Simulation summary

Calculations on the (100) surface plane of monoclinic As2Be (P2_1/c) (film 8.4 angstroms in thickness) with mTASK yield a computed band gap of 1.87 eV.